Within LDA, NbMoW2Te8 (Pm, #6) (remark: doubtful: it includes the strain energy of another functional's geometry) is found to have an E_mix (ref. NbW3Te8 and NbMo3Te8, both Pm) of 0.529 meV atom⁻¹.